Calculated properties

1. hydroxylated (001) surface of anatase TiO<sub>2</sub>, bearing 4.7 terminal OH groups per square nanometre, reaction O-H* + Ti(OEt)4 → O-Ti(OEt)3* + EtOH (first ligand exchange), A = 1.28 nm² per surface cell: rev-vdW-DF2//r²SCAN+rVV10 (remark: not checked against measurements) pre-reaction adsorption energy, negative when bound -1.66 eV, overall reaction energy at the best site found, separated reactants to separated products -1.26 eV
2. non-crystalline Si<sub>3</sub>N<sub>4</sub> with surface concentrations [NH<sub>2</sub>] = 4.3 nm⁻² and [NH] = 4.3 nm⁻², etch step (*N)3SiF + HF(g) → (*N)2SiF2 + *NH (HF breaking the Si-N back bond, with a neighbouring group of the surface as the proton's relay), Si center, neighbors before reaction F (1.60 Å), N (1.73 Å), N (1.76 Å) and N (1.78 Å), scission of the 1.78 Å bond, 1.16 nm² cell: HSE06-D3(BJ)//r²SCAN+rVV10 (remark: its edge-sharing tetrahedra may be unusually reactive; one patch of a glass that a learned potential made; one site of one small amorphous model; the surface is metastable, as it has a lower form) theoretical gap between the highest occupied and lowest unoccupied levels of the thin slab with adsorbed products, including surface states 4.60 eV